| crystal | symmetry | theory | result |
|---|---|---|---|
| BaIn₂Mg₄ | R3̄m | r2SCAN meta-GGA | Mg–In nearest-neighbor distance 2.91 Å; Ba–In nearest-neighbor distance 3.69 Å |
| GaIn₈Pd₃ | Pm3̄m | r2SCAN meta-GGA | Pd 4d orbital occupancy per atom 9.3; occupied Pd 4d band center relative to the Fermi level -3.47 eV; In 5s orbital occupancy per atom 1.1; occupied In 5s band center relative to the Fermi level -5.58 eV; In 5p orbital occupancy per atom 1.9; occupied In 5p band center relative to the Fermi level -3.34 eV |